| crystal | symmetry | system | functional | computed band gap [eV] |
|---|---|---|---|---|
| Pb4Se3Te | P4/mmm | (110) surface, 9.3 Å film | HSE06 | 1.10 |